1. amorphous In-Ga-Zn oxide (In:Ga:Zn = 3:1:2), O atom (bonded to 1 In and 2 Zn; to 2 In and 2 Zn without the defect; 2.65 Å from the defect) at an O vacancy (charge +2; the missing O was bonded to 3 In and 1 Zn; nearest metals Zn at 1.9 Å, In at 2.3 Å, In at 2.4 Å, In at 2.6 Å and In at 3.4 Å): LAK on r2SCAN geometries (remark: such values missed their lab check; a learned potential made the glass; includes a lasting rearrangement of the glass) ¹⁷O QCC (C_Q) -3.22 MHz
2. low-density amorphous InGaZnO₄ (4.75 g/cm³), O atom (bonded to 1 Ga and 2 Zn at 1.86 to 1.94 Å), quenched structure 5, no defects: r²SCAN (remark: such values missed their lab check; a learned potential made the glass) ¹⁷O QCC (C_Q) 3.35 MHz, quadrupolar asymmetry 0.43
3. amorphous In-Ga-Zn oxide (In:Ga:Zn = 4:2:3), O atom (bonded to 1 In and 2 Ga; 3.29 Å from the defect) at an O vacancy holding one H (charge +1; as H on metal; the missing O was bonded to 2 In and 1 Zn; nearest metals In at 2.0 Å, Zn at 2.1 Å, In at 2.1 Å, Ga at 3.5 Å and In at 3.5 Å): r²SCAN (remark: such values missed their lab check; a learned potential made the glass) ¹⁷O QCC (C_Q) 3.83 MHz, quadrupolar asymmetry 0.46
4. amorphous oxide with a metal composition of In:Ga:Zn = 1:1:4, O atom (bonded to 4 Zn; 3.38 Å from the defect) at an O vacancy (charge 0; the missing O was bonded to 1 Ga and 2 Zn; nearest metals Ga at 1.5 Å, Zn at 1.7 Å, Zn at 1.7 Å, Zn at 3.4 Å and Zn at 3.4 Å): HSE06 on r2SCAN geometries (remark: such values missed their lab check; a learned potential made the glass) ¹⁷O QCC (C_Q) -2.30 MHz
5. amorphous oxide with a metal composition of In:Ga:Zn = 1:3:6, O atom (neighbours Ga at 1.85 Å (which has 4 O), Zn at 1.93 Å (4 O), Zn at 1.96 Å (4 O); 2.81 Å from the defect) at interstitial H (charge -1; as H on metal; nearest metals Ga at 1.6 Å, Ga at 2.3 Å, Zn at 2.6 Å, Zn at 3.1 Å and Zn at 3.3 Å): LAK on r2SCAN geometries (remark: such values missed their lab check; a learned potential made the glass; usually not the lowest form at this charge) ¹⁷O QCC (C_Q) 2.71 MHz, quadrupolar asymmetry 0.21
6. amorphous oxide with a metal composition of In:Ga:Zn = 1:2:1, O atom (bonded to 1 In and 2 Ga; 3.03 Å from the defect) at an O vacancy (charge 0; the missing O was bonded to 1 In, 2 Ga and 1 Zn; nearest metals Ga at 1.6 Å, In at 1.6 Å, Zn at 1.9 Å, Ga at 3.2 Å and Ga at 3.2 Å): r²SCAN (remark: such values missed their lab check; a learned potential made the glass; includes a lasting rearrangement of the glass) ¹⁷O QCC (C_Q) 5.32 MHz, quadrupolar asymmetry 0.29
7. amorphous oxide with a metal composition of In:Ga:Zn = 2:1:1, O atom (of a hydroxyl; neighbours In at 2.15 Å (which has 5 O), In at 2.25 Å (5 O), In at 2.35 Å (4 O); H at 0.981 Å; 0.98 Å from the defect) at interstitial H (charge -1; as a hydroxyl; nearest metals In at 2.5 Å, In at 2.7 Å, Zn at 2.7 Å, In at 2.8 Å and Ga at 3.0 Å): LAK on r2SCAN geometries (remark: such values missed their lab check; a learned potential made the glass; metals trap two of the electrons, and in HSE06 such forms are almost never as stable as charge +1; includes a lasting rearrangement of the glass) ¹⁷O QCC (C_Q) -6.01 MHz, quadrupolar asymmetry 0.45
8. amorphous oxide with a metal composition of In:Ga:Zn = 1:1:2, O atom (bonded to 1 In, 1 Ga and 2 Zn; 3.80 Å from the defect) at an O vacancy holding one H (charge -1; as H on metal; the missing O was bonded to 1 Ga and 2 Zn; nearest metals Zn at 1.6 Å, Zn at 1.9 Å, Ga at 2.0 Å, Zn at 2.9 Å and Ga at 3.3 Å): r²SCAN (remark: such values missed their lab check; a learned potential made the glass; it may ionize in a larger cell; metals trap two of the electrons, and in HSE06 such forms are almost never as stable as charge +1) ¹⁷O QCC (C_Q) 3.73 MHz, quadrupolar asymmetry 0.42
9. amorphous In-Zn mixed oxide with a molar In-to-Zn ratio of 1:2, O atom (neighbours Zn at 2.04 Å (which has 4 O), Zn at 2.08 Å (4 O), In at 2.19 Å (4 O), In at 2.20 Å (6 O); 2.49 Å from the defect) at an O vacancy (charge +2; the missing O was bonded to 4 In; nearest metals In at 2.4 Å, In at 2.4 Å, In at 2.5 Å, In at 2.7 Å and Zn at 3.0 Å): r²SCAN (remark: such values missed their lab check; a learned potential made the glass; the structure isn't a minimum in HSE06) ¹⁷O QCC (C_Q) 5.27 MHz, quadrupolar asymmetry 0.44
10. amorphous form of Ga₂O₃, O atom (neighbours Ga at 1.82 Å (which has 4 O), Ga at 1.92 Å (5 O), Ga at 1.98 Å (4 O); 2.71 Å from the defect) at an O vacancy holding one H (charge +1; as H on metal; the missing O was bonded to 3 Ga; nearest metals Ga at 1.8 Å, Ga at 2.0 Å, Ga at 2.9 Å, Ga at 3.0 Å and Ga at 3.4 Å): LAK on r2SCAN geometries (remark: such values missed their lab check; a learned potential made the glass) ¹⁷O QCC (C_Q) 5.32 MHz, quadrupolar asymmetry 0.80
11. amorphous oxide with a metal composition of In:Ga:Zn = 3:1:1, O atom (bonded to 4 In; to 3 In without the defect; 2.61 Å from the defect) at interstitial H (charge -1; as H on metal; nearest metals In at 1.8 Å, Ga at 1.9 Å, In at 2.8 Å, In at 3.0 Å and In at 3.2 Å): LAK on r2SCAN geometries (remark: such values missed their lab check; a learned potential made the glass; usually not the lowest form at this charge) ¹⁷O QCC (C_Q) -1.73 MHz
12. amorphous oxide with a metal composition of In:Ga:Zn = 4:1:1, O atom (bonded to 3 In and 1 Zn; 2.80 Å from the defect) at an O vacancy (charge +2; the missing O was bonded to 3 In and 1 Zn; nearest metals In at 2.3 Å, In at 2.4 Å, In at 2.4 Å, Zn at 2.7 Å and Ga at 3.6 Å): HSE06 on r2SCAN geometries (remark: such values missed their lab check; a learned potential made the glass; includes a lasting rearrangement of the glass) ¹⁷O QCC (C_Q) -4.05 MHz
13. amorphous In-Ga mixed oxide with a molar In-to-Ga ratio of 1:5, O atom (bonded to 2 Ga; to 1 In and 2 Ga without the defect; 1.52 Å from the defect) at interstitial H (charge -1; as a hydroxyl; nearest metals Ga at 2.5 Å, Ga at 2.5 Å, Ga at 2.7 Å, Ga at 3.0 Å and Ga at 3.1 Å): HSE06 on r2SCAN geometries (remark: such values missed their lab check; a learned potential made the glass; metals trap two of the electrons, and in HSE06 such forms are almost never as stable as charge +1; includes a lasting rearrangement of the glass) ¹⁷O QCC (C_Q) 4.40 MHz
14. amorphous oxide with a metal composition of In:Ga:Zn = 2:1:2, O atom (bonded to 3 In; 3.03 Å from the defect) at an O vacancy (charge +2; the missing O was bonded to 2 In and 1 Zn; nearest metals In at 2.1 Å, In at 2.4 Å, Zn at 2.7 Å, Ga at 3.1 Å and Zn at 3.4 Å): HSE06 on r2SCAN geometries (remark: such values missed their lab check; a learned potential made the glass) ¹⁷O QCC (C_Q) 5.53 MHz